| compound | space group | case | theory | remark | apparent carrier concentration from the magnitude of the mean Hall coefficient at 295 K [×10²² cm⁻³] | Hall mobility μH at 295 K per nanometer of mean free path [cm2/V·s] |
|---|---|---|---|---|---|---|
| LaPdSn₂ | Cmcm, No. 63 | after r2SCAN structural relaxation, unit cell with a < c < b | PBEsol + Boltzmann transport with a constant mean free path | the same calculation in r2SCAN missed its lab check; so anisotropic that a polycrystal's value can lie far from the mean | 2.10 | 1.59 |
| Sc₂Rh₅GaB₂ | P4/mbm, No. 127 | r2SCAN lattice parameters and atomic positions | LAK + Boltzmann transport with a constant mean free path | the same calculation in r2SCAN missed its lab check; so anisotropic that a polycrystal's value can lie far from the mean | 0.484 | 4.33 |